compound; space group; case; measured; theory; remark; result
tetragonal GeBiInSe4; I-4m2, No. 119; -; -; PBEsol; -; ΔH_f -0.26 eV/atom
orthorhombic La3Sc; Imm2, No. 44; [010] axis strained uniaxially by -1.2%; -; PBEsol; -; volume per atom 31.5 Å^3/atom
tetragonal ZnSn3O4; I4mm, No. 107; [001] axis strained uniaxially by -1%; -; PBE+D3(BJ); -; "frequency of the lowest Γ-point optical mode (negative values denote imaginary frequencies) 78.11 cm^-1; mean electronic dielectric constant ε_∞ 7.589; long-wavelength index of refraction (isotropic average) 2.755"
AlGaB2N4; Amm2; +2% uniaxial strain along [001]; -; PBEsol; -; theoretical E_gap 2.84 eV
rock-salt SrO; Fm-3m; -; a = 5.14 Å, density 4.99 g/cm³ (rock salt, 300 K, X-ray density); r2SCAN; -; "cell parameter a 5.169 Å; D_calc 4.982 g/cm³; average nearest-neighbor distance 2.585 Å; smallest first-neighbour distance of oxygen 2.585 Å; largest O–ligand distance in the first coordination shell 2.585 Å"
L12 YIn3; -; -; -; PET-OMAD-S (machine-learned potential); -; ΔH_f -0.49 eV/atom
tetragonal ScAlAs2; P4/mmm, No. 123; -; -; PET-OMat-S (machine-learned potential); -; ΔH_f -0.70 eV/atom
Mn2PtNi; P4/mmm; -; -; RPBE; "not the ground state; doubtful: it relaxed to a cell whose proportions differ from the given one's by over 8%"; ΔH_f -0.31 eV/atom
tetragonal ordered PbSe0.25S0.25Te0.5; P4/mmm, No. 123; -; -; GFN1-xTB (tight binding); -; bulk modulus B_0 99 GPa
tetragonal CdZn2Te3; I-4m2, No. 119; -; -; PBE; -; theoretical E_gap 0.82 eV
orthorhombic ordered Ge0.375Si0.625; Cmm2, No. 35; at a pressure of 6 GPa; -; Tersoff (force field); without LO-TO splitting; highest optical phonon frequency at Γ 559 cm^-1
trigonal ordered InP0.5As0.5; P3m1, No. 156; P3m1-type order, 33% pairs of dissimilar atoms; -; PBE; doubtful: it includes the strain energy of another functional's geometry; energy measured from that of the P3m1 ordering with an unlike-pair fraction of 17% 0.525 meV per atom